Within MACE-MPA-0 (machine-learned potential), K₂Li₂PtO₄ in C2/m is found to have a volume of 12.7 A^3/atom.
Within PBEsol, Cu₂CdPbS₂Se₂ in C2 (at the lattice parameters of Cu₂CdGeS₂Se₂) (remark: without LO-TO splitting) is found to have a highest phonon wavenumber at q = 0 (without LO–TO splitting) of 349 1/cm.
Within PBEsol, ordered Mg₀.₂₅Cd₀.₅Hg₀.₂₅O in Cmmm is found to have a volume of 12.4 A^3/atom.
InGa₆P₇ in R3m ((0001)-plane biaxial strain: -2%) was studied in DSH+SOC, where its calculated direct gap Eg,dir equals 2.218 eV.
Cs2SeF2Cl4 in I4/mmm (+2.25% uniaxial strain along [110], other dimensions held) was studied in HSE06, where its lowest ω_opt(Γ) (< 0 if imaginary) equals -29.10 1/cm.
Mg₆Se₅S in P6̄2m was studied in HSE06, where its calculated VBM–CBM gap equals 3.47 eV.
Zn₇Se₅Te₂ in R3m was studied in PET-OMat-S+D3(BJ) (machine-learned potential), where its ΔHf equals -0.56 eV/atom.
Within r2SCAN, Nb3Ru4Mo in P4/mmm is found to have a volume of 15.6 A^3/atom.
K₂ThCl₄IBr in Cm was studied in PET-OMat-S (machine-learned potential), where its ΔHf equals -2.10 eV/atom.
Within SCAN, Rb₂HfBr₄I₂ in C2/m (ε_[010] = +2.4%, uniaxial) is found to have a calculated direct gap Eg,dir of 3.105 eV.
Within PET-OMAD-S (machine-learned potential), ordered ZnS₀.₅Se₀.₅ in P3m1 ((0001)-plane biaxial strain: -0.5%) is found to have a directionally averaged lattice thermal conductivity κL at room temperature of 17.10 W m⁻¹ K⁻¹, a basal-plane (⊥ c) lattice thermal conductivity at room temperature of 17.90 W m⁻¹ K⁻¹, a κL,c(300 K) of 15.49 W m⁻¹ K⁻¹ and a mean κ_lat of the monoisotopic crystal at room temperature of 17.89 W m⁻¹ K⁻¹.
PbMg₂S₂Se in Cmc2₁ was studied in HSE06, where its calculated direct gap Eg,dir equals 2.771 eV.
K₂NaI₃ in Immm was studied in vdW-DF, where its bulk modulus B equals 16 GPa.
Within DSH+SOC, NaSrIrH₆ in P3m1 is found to have a calculated VBM–CBM gap of 5.16 eV.
Within SevenNet-0 (machine-learned potential), Fe₅Al₄Si in P4/mmm (remark: without LO-TO splitting) is found to have a highest phonon wavenumber at q = 0 (without LO–TO splitting) of 300 1/cm.
Within MACE-MPA-0 (machine-learned potential), Ti₃InN in Cmmm is found to have a lowest ω_opt(Γ) (< 0 if imaginary) of 48.35 1/cm.